First-principles data

We ran WC on CaCu5-type LaNi5 in P6/mmm (-1.6% biaxial strain in the (0001) plane) and found that its magnetic moment is 0.18 μB per atom.

When HfVS4 in P-3m1, #164 is calculated with PW91, the magnetic moment is 0.17 μB per atom.